First-principles data

Compound & Space group & Case & Method & Result \\
\hline
GdCr4Ga2 & P4_2/mnm, no. 136 & - & PBE+U & max. atomic spin moment m_s 6.970 Bohr magnetons \\
Mn4Al3B2 & P4/mmm, no. 123 & - & DFT (PBE) & magnetic moment 0.53 μB/atom \\
HfSiC2 & P6_3mc, no. 186 & +0.5% (0001) biaxial strain & DFT (PBE) & lowest optical phonon frequency at Γ (imaginary shown as negative) 25.81 cm^-1 \\
HfNb2CrC4 & R3m, no. 160 & - & PET-OMat-S (machine-learned potential) & average volume per atom 11.0 Å3/atom \\